First-principles data

Formula & Space group & Case & Theory & Ideal tensile strength [GPa] & ε at σ$_{max}$ in tension [%] \\
\hline
tetragonal Ag$_{22}$Cd$_{14}$Zn$_{8}$S$_{9}$ & P$\bar{4}$m2, No. 115 & along: 0 0 1 & r2SCAN+rVV10 & 7.4 & 16 \\